Compound; System; Theory; Remark; Result
gas-phase dissociative attachment (e + SiF3(NCO) → NCO + SiF3⁻); -; CCSD(T)//ωB97X-D3(BJ); not checked against measurements; thermodynamic threshold (T = 0 K) 3.15 eV
tetragonal (P42/nmc) ZrO2 co-doped with Gd on 6.25% and Ce on 3.12% of the cation sites, with compensating vacancies on 1.56% of the O sites; unstressed, disorder represented by a single Zr29Gd2CeO63 quasirandom cell; HSE06 on r2SCAN+rVV10 geometries; "not checked against measurements; 4f levels left out"; computed Eg (counting any defect levels) 4.05 eV
amorphous Ga2O3; "O atom (bonded to 4 Ga; 2.97 Å from the defect) at an O vacancy (charge +2; the missing O was bonded to 3 Ga; nearest metals Ga at 2.3 Å, Ga at 2.4 Å, Ga at 2.7 Å, Ga at 3.0 Å and Ga at 3.3 Å)"; r2SCAN meta-GGA; "such values missed their lab check; a learned potential made the glass; the sign means little, as η is near 1"; "electric quadrupole coupling constant C_Q of the O-17 nucleus 3.80 MHz; quadrupolar asymmetry 0.90"
initially bare InP(110), after adsorbing 8.2 HCl per nm²; reaction HCl(g) → HCl(surface, split or whole), 1.47 nm² cell; RPBE//r2SCAN+rVV10; "r2SCAN+rVV10 missed its lab check on metals; a rebuilt layer, which a real surface needn't reach"; "ΔEr averaged over coverage from 0 to this value -0.63 eV; average ΔE of reaction over the coverage range from 6.1 per nm² to the present coverage -0.10 eV"